Simulation summary

Ti4WGe3 (C2/c), neutral germanium vacancy (VGe) (next to 8 Ti and 2 W), 32-atom supercell by r2SCAN+SOC → DOS near E_F (about ±0.4 eV) 0.787 states/eV per atom
beta-Li3TaO4 (C2/c) by r2SCAN+D3(BJ)-ATM → E_f -2.7 eV per atom
Zr6CrN7 (R-3m), neutral chromium-on-zirconium antisite defect (CrZr) (site 3 of 3), 42-atom supercell by r2SCAN+rVV10 (remark: doubtful) → net spin magnetic moment per cell 9.687 μ_B
NiRh2O4 (I41/amd) by PBEsol+DMFT → maximum dynamically screened moment of a d shell in the paramagnetic state 1.924 μ_B, instantaneous d-shell moment (maximum over sites) 1.958 μ_B
Cu3Al2 (R-3m), (10-11) surface, 7.0 Å film by AM05 → surface energy σ 1.7 J m⁻²
Hf2TiNi (P4/mmm), substitutional niobium impurity at the hafnium site (NbHf), substituted fraction x = 1/16 by r²SCAN → lattice parameter a 3.178 Å, unit-cell parameter c 6.962 Å, ⟨d_NN⟩ (dopant site, 13-fold coordination) 2.948 Å, ΔV_atom/V_atom -0.225 %
Cu6InSn (P-6m2), (11-20)-oriented surface, d_slab = 10.9 Å by GGA-PBEsol → surface energy σ 1.2 J m⁻²
Sc3Ir2Co (P-3m1), (10-10) surface, 7.7 Å film by HSE (remark: doubtful) → work function φ 3.3 eV
Ba3FeSb2O6 (P-3m1), (10-10)-oriented surface, d_slab = 5.0 Å by GGA-PBEsol (remark: not the ground state) → DOS near E_F (about ±0.2 eV) 0.425 states/eV per atom, spin polarization near the Fermi level -40.46 %, largest atomic spin magnetic moment 2.722 μ_B
ZrPd2 (I4/mmm) by r²SCAN → DOS near E_F (about ±0.4 eV) 0.514 states/eV per atom
Y3PdAl3Si2 (P-62m), (10-10)-oriented surface, d_slab = 5.9 Å by GGA-PBEsol → DOS near E_F (about ±0.2 eV) 0.378 states/eV per atom
Hf2ZrTi2S10 (P3m1), substitutional bismuth impurity at the titanium site (BiTi) (site 1 of 2), substituted fraction x = 1/6 by GGA-PBEsol (remark: doubtful: it includes the strain energy of another functional's geometry) → substitution energy 3.9 eV